Simulation summary

4H-SiC (P6$_{3}$mc), defect pair of silicon-site titanium and the oxygen interstitial, 4H polytype, charge +1, spin 1/2, on the quasi-cubic site of Si, about Cs symmetry, nucleus: Si with 1 O at 1.69 Å and 3 C at 1.83 to 1.86 Å, 2.67 Å from the atom with the most spin by PBEsol on HSE06 geometries (remark: the isotropic part lacks core polarization) → Si-29 contact hyperfine constant -16.0 MHz, b(²⁹Si) (A∥ = a + 2b) -3.43 MHz
c-Si, defect pair of a substitutional platinum dopant and a substitutional antimony dopant, charge 0, spin 1/2, about Cs symmetry, nucleus: Si with 4 Si at 2.35 to 2.37 Å, 3.85 Å from the atom with the most spin, mean of 2 alike by r2SCAN on HSE06 geometries (remark: the isotropic part lacks core polarization) → Si-29 contact hyperfine constant -40.2 MHz, b(²⁹Si) (A∥ = a + 2b) -4.78 MHz